We ran r²SCAN on Nb$_{12}$ZnAl$_{3}$ (No. 47) and found that its electric field gradient V$_{zz}$ at Zn is -0.40 ×10²¹ V/m², its (V$_{xx}$ − V$_{yy}$)/V$_{zz}$ at the Zn site is 0.95, its magnitude of the Zn quadrupole coupling constant is 1.19 MHz and its max. NQR freq. (Zn) is 0.316 MHz.